Simulation summary

When an O atom (neighbours Ga at 1.86 Å (which has 4 O), Ga at 1.88 Å (5 O), Zn at 2.04 Å (5 O), Ga at 2.31 Å (5 O)) in amorphous phase of In-Ga-Zn-O with 4:2:3 cation stoichiometry (defect-free quenched configuration #6, spectral broadening 1 eV, measured ZnO peak used as the energy calibration standard) is calculated with r²SCAN with half a core hole (remark: not checked against measurements; a learned potential made the glass), the O K-edge absorption cross section at the 1st of 2 peaks is 1.29 Mb and the X-ray absorption cross-section σ at the 2nd of 2 O K-edge peaks is 1.03 Mb.
We ran r²SCAN with half a core hole on an O atom (neighbours Zn at 1.92 Å (which has 4 O), Zn at 1.94 Å (4 O), Zn at 1.97 Å (5 O), Zn at 1.98 Å (4 O)) in amorphous In-Ga-Zn oxide (In:Ga:Zn = 2:1:3) (defect-free, quenched sample 7, 1 eV broadening, energy scale calibrated to ZnO's measured peak) (remark: not checked against measurements; a learned potential made the glass) and found that its O K-edge absorption cross section at the 1st of 3 peaks is 0.70 Mb, its X-ray absorption cross-section σ at the 2nd of 3 O K-edge peaks is 1.06 Mb and its σ_peak (O K-edge XAS, peak 3 of 3) is 1.01 Mb.
We ran LAK with a full core hole on r²SCAN geometries on an O atom (neighbours Zn at 2.03 Å (which has 4 O), In at 2.08 Å (5 O), Zn at 2.09 Å (5 O), In at 2.20 Å (6 O)) in amorphous phase of In-Ga-Zn-O with 1:3:6 cation stoichiometry (defect-free quenched configuration #5, spectral broadening 1 eV, measured ZnO peak used as the energy calibration standard) (remark: not checked against measurements; a learned potential made the glass) and found that its O K-edge absorption cross section at the 1st of 2 peaks is 0.92 Mb and its X-ray absorption cross-section σ at the 2nd of 2 O K-edge peaks is 0.71 Mb.
When an O atom (neighbours Ga at 1.88 Å (which has 4 O), In at 2.09 Å (6 O), In at 2.28 Å (5 O)) in amorphous phase of In-Ga-Zn-O with 3:2:1 cation stoichiometry (defect-free quenched configuration #5, spectral broadening 1 eV, measured ZnO peak used as the energy calibration standard) is calculated with r²SCAN with a full core hole (remark: not checked against measurements; a learned potential made the glass), the O K-edge absorption cross section at the 1st of 2 peaks is 1.19 Mb and the X-ray absorption cross-section σ at the 2nd of 2 O K-edge peaks is 0.76 Mb.
When an O atom (neighbours Ga at 1.89 Å (which has 5 O), In at 2.11 Å (5 O), In at 2.27 Å (6 O), In at 2.40 Å (6 O)) in In-Ga-O in the amorphous phase (In:Ga at. ratio 2:1) (defect-free quenched configuration #8, spectral broadening 1 eV, measured ZnO peak used as the energy calibration standard) is calculated with r²SCAN with half a core hole (remark: not checked against measurements; a learned potential made the glass), the O K-edge absorption cross section at the 1st of 2 peaks is 1.01 Mb and the X-ray absorption cross-section σ at the 2nd of 2 O K-edge peaks is 0.98 Mb.
We ran r²SCAN with a full core hole on an O atom (neighbours Ga at 1.85 Å (which has 4 O), Ga at 1.90 Å (4 O), Ga at 1.94 Å (3 O); 2.88 Å from the defect) at an O vacancy (charge 0; the missing O was bonded to 2 Ga and 1 Zn; nearest metals Ga at 1.6 Å, Ga at 1.7 Å, Zn at 2.6 Å, Ga at 3.0 Å and Ga at 3.3 Å) in amorphous Ga-Zn oxide (Ga:Zn = 5:1) (1 eV broadening, energy scale calibrated to ZnO's measured peak) (remark: not checked against measurements; a learned potential made the glass) and found that its O K-edge peak absorption cross section (single peak) is 1.54 Mb.
When an O atom (of a hydroxyl; neighbours Zn at 1.91 Å (which has 4 O), Zn at 2.01 Å (4 O), Zn at 2.09 Å (5 O); H at 0.993 Å; 0.99 Å from the defect) at interstitial H (charge +1; as a hydroxyl; nearest metals Ga at 2.3 Å, Zn at 2.4 Å, Zn at 2.4 Å, Ga at 2.7 Å and Zn at 2.7 Å) in amorphous In-Ga-Zn oxide (In:Ga:Zn = 1:3:2) (1 eV broadening, energy scale calibrated to ZnO's measured peak) is calculated with r²SCAN with a full core hole (remark: not checked against measurements; a learned potential made the glass), the O K-edge absorption cross section at the 1st of 2 peaks is 1.27 Mb and the X-ray absorption cross-section σ at the 2nd of 2 O K-edge peaks is 0.35 Mb.
We ran LAK with a full core hole on r²SCAN geometries on an O atom (neighbours Ga at 1.81 Å (which has 4 O), Zn at 1.90 Å (4 O), Zn at 1.95 Å (4 O)) in low-density a-InGaZnO4 model with ρ = 5.24 g·cm⁻³ (defect-free quenched configuration #6, spectral broadening 1 eV, measured ZnO peak used as the energy calibration standard) (remark: not checked against measurements; a learned potential made the glass) and found that its O K-edge absorption cross section at the 1st of 3 peaks is 1.00 Mb, its X-ray absorption cross-section σ at the 2nd of 3 O K-edge peaks is 0.60 Mb and its σ_peak (O K-edge XAS, peak 3 of 3) is 0.51 Mb.
We ran LAK with a full core hole on r²SCAN geometries on an O atom (neighbours Ga at 1.86 Å (which has 4 O), Ga at 1.87 Å (4 O), Ga at 1.92 Å (4 O); 2.07 Å from the defect) at an O vacancy (charge +2; the missing O was bonded to 3 Ga; nearest metals Ga at 2.1 Å, Ga at 2.2 Å, Ga at 3.0 Å, Ga at 3.1 Å and Ga at 3.3 Å) in amorphous-phase Ga2O3 (broadening of 1 eV, energy axis shifted so the ZnO peak matches experiment) (remark: not checked against measurements; a learned potential made the glass) and found that its O K-edge absorption cross section at the 1st of 2 peaks is 1.37 Mb and its X-ray absorption cross-section σ at the 2nd of 2 O K-edge peaks is 0.98 Mb.
We ran r²SCAN with a full core hole on an O atom (of a hydroxyl; neighbours Ga at 1.91 Å (which has 5 O), Ga at 2.07 Å (5 O), In at 2.31 Å (6 O); H at 1.003 Å; 1.0 Å from the defect) at interstitial H (charge +1; as a hydroxyl; nearest metals Ga at 2.3 Å, Ga at 2.5 Å, Ga at 2.6 Å, In at 2.8 Å and In at 2.9 Å) in In-Ga-O in the amorphous phase (In:Ga at. ratio 1:2) (broadening of 1 eV, energy axis shifted so the ZnO peak matches experiment) (remark: not checked against measurements; a learned potential made the glass) and found that its O K-edge absorption cross section at the 1st of 2 peaks is 1.55 Mb and its X-ray absorption cross-section σ at the 2nd of 2 O K-edge peaks is 1.22 Mb.
When an O atom (neighbours Zn at 1.96 Å (which has 4 O), Zn at 2.01 Å (4 O), Zn at 2.12 Å (5 O), In at 2.13 Å (5 O)) in In-Zn-O in the amorphous phase (In:Zn at. ratio 1:3) (defect-free quenched configuration #7, spectral broadening 1 eV, measured ZnO peak used as the energy calibration standard) is calculated with r²SCAN with a full core hole (remark: not checked against measurements; a learned potential made the glass), the O K-edge peak absorption cross section (single peak) is 1.17 Mb.
When an O atom (neighbours Zn at 1.96 Å (which has 4 O), Zn at 1.98 Å (4 O), Zn at 2.01 Å (4 O), In at 2.20 Å (6 O); 2.57 Å from the defect) at an O vacancy (charge 0; the missing O was bonded to 1 Ga and 3 Zn; nearest metals Ga at 1.4 Å, Zn at 1.7 Å, Zn at 2.0 Å, Zn at 2.2 Å and In at 2.9 Å) in amorphous phase of In-Ga-Zn-O with 1:1:2 cation stoichiometry (broadening of 1 eV, energy axis shifted so the ZnO peak matches experiment) is calculated with r²SCAN with a full core hole (remark: not checked against measurements; a learned potential made the glass), the O K-edge absorption cross section at the 1st of 4 peaks is 1.30 Mb, the X-ray absorption cross-section σ at the 2nd of 4 O K-edge peaks is 0.58 Mb, the σ_peak (O K-edge XAS, peak 3 of 4) is 0.63 Mb and the oxygen K-edge X-ray absorption cross section at peak 4 of 4 is 0.69 Mb.
When an O atom (neighbours Ga at 1.81 Å (which has 4 O), Ga at 1.86 Å (4 O), Zn at 1.91 Å (4 O)) in Ga-Zn-O in the amorphous phase (Ga:Zn at. ratio 2:1) (defect-free quenched configuration #7, spectral broadening 1 eV, measured ZnO peak used as the energy calibration standard) is calculated with LAK with a full core hole on r²SCAN geometries (remark: not checked against measurements; a learned potential made the glass), the O K-edge absorption cross section at the 1st of 2 peaks is 1.39 Mb and the X-ray absorption cross-section σ at the 2nd of 2 O K-edge peaks is 0.55 Mb.
We ran LAK with a full core hole on r²SCAN geometries on an O atom (neighbours Ga at 1.82 Å (which has 4 O), Ga at 1.96 Å (5 O), In at 2.04 Å (5 O)) in In-Ga-O in the amorphous phase (In:Ga at. ratio 1:5) (defect-free quenched configuration #3, spectral broadening 1 eV, measured ZnO peak used as the energy calibration standard) (remark: not checked against measurements; a learned potential made the glass) and found that its O K-edge absorption cross section at the 1st of 2 peaks is 0.93 Mb and its X-ray absorption cross-section σ at the 2nd of 2 O K-edge peaks is 0.90 Mb.
When an O atom (of a hydroxyl; neighbours Zn at 1.91 Å (which has 4 O), Zn at 1.99 Å (4 O), Ga at 2.35 Å (5 O); H at 0.993 Å; 0.99 Å from the defect) at interstitial H (charge +1; as a hydroxyl; nearest metals Zn at 2.2 Å, Zn at 2.5 Å, Ga at 2.7 Å, Zn at 2.7 Å and Ga at 2.8 Å) in Ga-Zn-O in the amorphous phase (Ga:Zn at. ratio 1:1) (broadening of 1 eV, energy axis shifted so the ZnO peak matches experiment) is calculated with LAK with a full core hole on r²SCAN geometries (remark: not checked against measurements; a learned potential made the glass; includes a lasting rearrangement of the glass), the O K-edge absorption cross section at the 1st of 2 peaks is 0.83 Mb and the X-ray absorption cross-section σ at the 2nd of 2 O K-edge peaks is 1.16 Mb.
When an O atom (neighbours Ga at 1.91 Å (which has 4 O), In at 2.15 Å (6 O), In at 2.18 Å (6 O), In at 2.41 Å (6 O)) in amorphous phase of In-Ga-Zn-O with 1:4:1 cation stoichiometry (defect-free quenched configuration #4, spectral broadening 1 eV, measured ZnO peak used as the energy calibration standard) is calculated with r²SCAN with a full core hole (remark: not checked against measurements; a learned potential made the glass), the O K-edge absorption cross section at the 1st of 2 peaks is 1.39 Mb and the X-ray absorption cross-section σ at the 2nd of 2 O K-edge peaks is 1.05 Mb.
When an O atom (neighbours Zn at 1.92 Å (which has 4 O), In at 2.07 Å (6 O), In at 2.09 Å (5 O)) in In-Zn-O in the amorphous phase (In:Zn at. ratio 2:1) (defect-free quenched configuration #4, spectral broadening 1 eV, measured ZnO peak used as the energy calibration standard) is calculated with r²SCAN with a full core hole (remark: not checked against measurements; a learned potential made the glass), the O K-edge absorption cross section at the 1st of 3 peaks is 0.77 Mb, the X-ray absorption cross-section σ at the 2nd of 3 O K-edge peaks is 0.96 Mb and the σ_peak (O K-edge XAS, peak 3 of 3) is 0.39 Mb.